Rh-Ni-Al compound RhNi3Al4 in P4/mmm, no. 123, Pd(Rh) defect, 1 in 4 by r2SCAN+SOC -> ΔE_sub 0.66 eV
LaBiTe in Pnma by HSE06 -> calculated max. energy gap near E_F 0.480 eV, calculated energy gap between occupied and unoccupied states 0.480 eV
Ba-Ir-Pt-Au compound Ba6IrPtAu2 in R3, no. 146, neutral V(Au) defect (site 1 of 2), 30-atom cell by r2SCAN -> DOS near E_F (about ±0.4 eV) 0.643 states/eV per atom
Pb7STe6 in P-1, no. 2 by rev-vdW-DF2 -> calculated max. energy gap near E_F 0.698 eV, calculated energy gap between occupied and unoccupied states 0.698 eV
niobium molybdenum tin germanide Nb3Mo3SnGe in R3, no. 146, neutral Ge(Sn) defect, 32-atom cell by r2SCAN -> DOS near E_F (about ±0.4 eV) 0.435 states/eV per atom
LiAlSi2O6 in C222, Ge substituting for Al, 1 in 4 by optB88-vdW (remark: doubtful: it includes the strain energy of another functional's geometry) -> ΔE_sub 6.36 eV
SnSiS2Se2 in P1, no. 1 by HSE06+D3 -> unit-cell edge length a 3.541 Å, unit-cell parameter b 6.185 Å, lattice constant c 7.097 Å, theoretical density 4.531 g/cm^3, mean nearest-neighbour distance 2.417 Å, avg. distance from Si to its 6 NNs 2.416 Å
rhombohedral AlLaO3 by CAM-B3LYP -> calculated max. energy gap near E_F 8.608 eV, calculated energy gap between occupied and unoccupied states 8.608 eV; vs measured: band gap = 5.6 eV (perovskite)